First-principles data

r2SCAN gives triclinic Ag5Au3S4 (P1) a hydrogenic acceptor ionization energy E_A of 160.7 meV, an effective acceptor Bohr radius a_A of 3.4 Å, an ionisation energy of a hydrogen-like donor of 35.1 meV, an effective Bohr radius of a hydrogenic donor of 16.1 Å and a static permittivity ε_s in the screened Coulomb potential of a point charge of 13.0.